compound & symmetry & case & functional & remark & result \\
\hline
RhCo$_3$Ni$_2$(11$\bar{2}$0) surface & P3m1, #156 & thickness t = 3.8 Å & DFT-HSE06 & - & density of states within about 0.2 eV of the Fermi level 0.207 states/eV per atom; spin polarisation near the Fermi level 26.57 %; largest spin moment on one atom 2.204 μB \\
AuZn$_5$(010) surface & P2$_1$/m, #11 & thickness t = 16.0 Å & r2SCAN+D3(BJ) & - & density of states within about 0.2 eV of the Fermi level 0.271 states/eV per atom \\
LaRuCoB$_2$ & I$\bar{4}$m2, #119 & - & HISS+SOC & - & density of states within about 0.2 eV of the Fermi level 0.136 states/eV per atom \\
NiAu$_5$ & - & (100)-oriented film, ~13 Å thick ({100} of the parent tetragonal lattice) & DFT (LDA) & - & density of states within about 0.2 eV of the Fermi level 0.543 states/eV per atom \\
YAgAl4Ge2 & R-3m & (11-20) surface, 6.3 Å film & DFT-PBEsol & - & density of states within about 0.2 eV of the Fermi level 0.325 states/eV per atom \\
CaC12 & P6/mmm & sheet, 3 layers & vdW-DF-C09 & - & density of states within about 0.2 eV of the Fermi level 0.180 states/eV per atom \\
Mg$_2$Au$_4$AgAl(11$\bar{2}$0) surface & R$\bar{3}$m, #166 & thickness t = 4.5 Å & HSEsol & - & density of states within about 0.2 eV of the Fermi level 0.331 states/eV per atom \\
YZrAs & P4/nmm & (100) surface, 4.1 Å film & vdW-DF-cx & - & density of states within about 0.2 eV of the Fermi level 1.752 states/eV per atom \\
HfN(10$\bar{1}$0) surface & P6$_3$/mmc, #194 & thickness t = 10.8 Å & MS-B86bl & - & density of states within about 0.2 eV of the Fermi level 0.370 states/eV per atom \\
HfNiAl & P$\bar{6}$2m, #189 & - & v2-sregTM & - & density of states within about 0.2 eV of the Fermi level 0.403 states/eV per atom \\
Ti$_4$RhAg & - & (110)-oriented film, ~8 Å thick & DFT (LDA) & doubtful: the cells may be in different spin or electronic states, so their differences needn't come from the stated change & density of states within about 0.2 eV of the Fermi level 1.276 states/eV per atom \\
Mg$_3$La$_4$Ge(110) surface & P4/mmm, #123 & thickness t = 8.3 Å & DFT-PBEsol & - & density of states within about 0.2 eV of the Fermi level 0.987 states/eV per atom \\
NiCu$_3$ & I4/mmm, #139 & - & DFT-PBEsol & - & density of states within about 0.2 eV of the Fermi level 0.365 states/eV per atom \\
Cu2HfP2 & P-3m1 & (10-11) surface, 8.6 Å film & DFT-r2SCAN & - & density of states within about 0.2 eV of the Fermi level 0.401 states/eV per atom \\
Au$_2$Sb & P6$_3$/mmc, #194 & - & rev-vdW-DF2 & - & density of states within about 0.2 eV of the Fermi level 0.334 states/eV per atom \\
Co$_5$Se$_8$(001) surface & F$\bar{4}$3m, #216 & thickness t = 4.8 Å & DFT-r2SCAN & - & density of states within about 0.2 eV of the Fermi level 0.715 states/eV per atom \\
Zr$_2$Ir(101) surface & I4/mcm, #140 & thickness t = 4.3 Å & DFT-PBEsol & - & density of states within about 0.2 eV of the Fermi level 1.195 states/eV per atom \\
Sr$_2$PdIn$_2$ & - & (001)-oriented film, roughly 11 angstroms thick, using the ordered phase's crystallographic axes & TASK & - & density of states within about 0.2 eV of the Fermi level 0.672 states/eV per atom \\
YMn₄Si₂ & No. 65 & (110)-oriented surface, 14.7 Å film & DFT-r2SCAN & - & density of states within about 0.2 eV of the Fermi level 0.761 states/eV per atom \\
CaZn$_2$GaAl & - & (100)-oriented film, ~10 Å thick ({100} of the parent tetragonal lattice), outermost Al replaced by Sn & HSEsol & - & density of states within about 0.2 eV of the Fermi level 0.332 states/eV per atom \\
Fe4Pt2Pd2Ni & C2/m & - & DFT-HSE06 & - & density of states within about 0.2 eV of the Fermi level 0.324 states/eV per atom; spin polarisation near the Fermi level -36.46 %; largest spin moment on one atom 3.430 μB \\
In$_3$Al$_2$P$_5$ & C2/m, #12 & - & SOGGA & - & density of states within about 0.2 eV of the Fermi level 0.433 states/eV per atom \\
Ti$_6$In$_2$O(10$\bar{1}$0) surface & P$\bar{3}$m1, #164 & thickness t = 15.2 Å & DFT-HSE06 & - & density of states within about 0.2 eV of the Fermi level 0.613 states/eV per atom \\
Y6C2N & C2/m & (010) surface, 5.3 Å film & DFT-PBEsol & - & density of states within about 0.2 eV of the Fermi level 1.341 states/eV per atom \\
Ti2Ag5 & I4/mmm & (110) surface, 10.2 Å film & BEEF-vdW & - & density of states within about 0.2 eV of the Fermi level 0.728 states/eV per atom \\
CaAg$_2$Ga(10$\bar{1}$0) surface & R$\bar{3}$m, #166 & thickness t = 7.8 Å & HISS & - & density of states within about 0.2 eV of the Fermi level 0.445 states/eV per atom \\
CaMgPt2Al2 & P-3m1 & (10-10) surface, 3.8 Å film & MS-B86bl & - & density of states within about 0.2 eV of the Fermi level 0.462 states/eV per atom \\
PdGa3Sn & P21/m & - & DFT-r2SCAN & - & density of states within about 0.2 eV of the Fermi level 0.312 states/eV per atom \\
PdNi2Al3 & P4/mmm & (110) surface, 8.2 Å film & DFT (LDA) & doubtful & density of states within about 0.2 eV of the Fermi level 0.445 states/eV per atom \\
Ir$_2$Co$_3$Ag(11$\bar{2}$0) surface & P3m1, #156 & thickness t = 5.3 Å & DFT-HSE06 & doubtful: the run may have ended in a false, metastable or unconverged electronic or spin state & density of states within about 0.2 eV of the Fermi level 0.349 states/eV per atom; spin polarisation near the Fermi level -29.05 % \\
ZrMnGe(010) surface & Pnma, #62 & thickness t = 5.6 Å & DFT-r2SCAN & - & density of states within about 0.2 eV of the Fermi level 0.680 states/eV per atom; spin polarisation near the Fermi level 5.03 %; largest spin moment on one atom 3.760 μB \\
Hf$_2$Zr$_2$S$_5$Te$_3$ & Pm, #6 & freestanding sheet, layer count 2 & rev-vdW-DF2 & - & density of states within about 0.2 eV of the Fermi level 0.111 states/eV per atom \\